Pu5Ru3 (I4/mcm) by DFT (r2SCAN) -> g(EF) 1.59 per eV per atom
tetragonal IrGe2 (No. 140) by DFT (r2SCAN) -> g(EF) 0.29 per eV per atom
orthorhombic CrTi8Ge2 (No. 71) by DFT (r2SCAN) -> g(EF) 0.57 per eV per atom
hexagonal Ni3Sc (No. 194) by DFT (r2SCAN) -> g(EF) 0.80 per eV per atom